Task: estimate the r2SCAN with half a core hole result for an O atom (neighbours In at 2.05 Å (which has 5 O), In at 2.08 Å (6 O), In at 2.12 Å (6 O); 3.73 Å from the defect) at an O vacancy (charge 0; the missing O was bonded to 2 In and 1 Ga; nearest metals Ga at 1.1 Å, In at 2.0 Å, In at 3.0 Å, Zn at 3.2 Å and In at 3.6 Å) in amorphous InGaZnO4 (cooled at 270 K/ps) (1 eV broadening, energy scale calibrated to ZnO's measured peak) (remark: such values missed their lab check; a learned potential made the glass; includes a lasting rearrangement of the glass).
Answer: O K-edge absorption onset at a cross section of 0.25 Mb 530.90 eV, O K-edge XAS centroid (528–548 eV) 538.53 eV, O K-edge NEXAFS peak position (1st of 3) 532.7 eV, O K-edge absorption peak energy (2nd of 3 peaks) 538.2 eV and O K-edge photoabsorption peak location (no. 3 of 3) 539.9 eV